First-principles data

Within LDA, orthorhombic WMo₃Te₈ [#25] (remark: doubtful: it includes the strain energy of another functional's geometry) is found to have a formation enthalpy of -0.2 eV per atom.
trigonal Hf₂Si₃C₅ [#156] was studied in PBEsol, where its formation enthalpy equals -0.1 eV per atom.
tetragonal Cs₂Pb₂Cl₃Br₃ [#99] was studied in PBE (remark: doubtful: it includes the strain energy of another functional's geometry), where its formation enthalpy equals -1.5 eV per atom.
monoclinic silver tetrachlorogallate [#12] was studied in LDA (remark: doubtful: it includes the strain energy of another functional's geometry), where its formation enthalpy equals -1.0 eV per atom.
Within SevenNet-l3i5 (machine-learned potential), Hg2Mg4Se5Te [P3m1] is found to have a formation enthalpy of -0.8 eV per atom.
Within MS2, orthorhombic ZrMo₂N₃ [#71] (remark: doubtful: it includes the strain energy of another functional's geometry) is found to have a formation enthalpy of -0.7 eV per atom.
TaSnS3Se [P3m1] was studied in LDA (remark: doubtful: it includes the strain energy of another functional's geometry), where its formation enthalpy equals -0.6 eV per atom.
Within rev-vdW-DF2, trigonal PbSiCSn [#156] is found to have a formation enthalpy of 0.3 eV per atom.
Within AM05, Mn3Ge [Pm-3m] is found to have a formation enthalpy of -0.1 eV per atom.
rhombohedral W₃Mn [#166] was studied in LDA, where its formation enthalpy equals 0.1 eV per atom.
Within PBEsol, rhombohedral Mn₂NCl [#166] (remark: not the ground state; doubtful: it includes the strain energy of another functional's geometry) is found to have a formation enthalpy of -0.2 eV per atom.
monoclinic PbCdSe₂ [#8] was studied in r²SCAN+rVV10, where its formation enthalpy equals -0.5 eV per atom.
Within rSCAN, rhombohedral SnBiSbSe₄ [#160] (remark: doubtful: it includes the strain energy of another functional's geometry) is found to have a formation enthalpy of -0.4 eV per atom.
Within SevenNet-0 (machine-learned potential), tetragonal La₃Ti₂N₃O₄ [#119] is found to have a formation enthalpy of -2.5 eV per atom.
Within PBEsol, monoclinic LaScTaNbO₈ [#3] is found to have a formation enthalpy of -3.2 eV per atom.
tetragonal VTaC₂ [#141] was studied in PBEsol, where its formation enthalpy equals -0.5 eV per atom.